| Formula | System | Theory | Remark | Pull-back force on Cl at 10.3 fs [eV/Å] | Pull-back force on Cl at 20.8 fs [eV/Å] | Pull-back force on Cl at 32.8 fs [eV/Å] | Pull-back force on Cl at 47.8 fs [eV/Å] | Pull-back force on Cl at 65.8 fs [eV/Å] | Pull-back force on Cl at 86.8 fs [eV/Å] |
|---|---|---|---|---|---|---|---|---|---|
| rearranged amorphous InGaZnO4 with OH, then modified by adding 1.7 HCl per nm² | recoil ejection of Cl from the surface, kick along the outward normal to the Cl atom, which has 1 Cl-Ga bond to the surface and is outermost, 1.16 nm² cell at 0 K, one trajectory after a recoil of 5.369 eV | r²SCAN molecular dynamics | a learned potential made the glass | 2.26 | 2.23 | 1.81 | 1.36 | 0.73 | 0.41 |